Calculated properties

With r²SCAN+rVV10, we obtain for Pt2AgAu5 in I4/mmm a DOS within ~0.4 eV of EF of 0.400 states/eV per atom.